Q: What does DFT (r2SCAN) give for Li2Mg4GeAs2 (P3m1)?
A: The net magnetic moment μ is 0.00 μB per atom.

Q: What does DFT (r2SCAN) give for Rb2SrF4 (Cmce)?
A: The net magnetic moment μ is 0.00 μB per atom.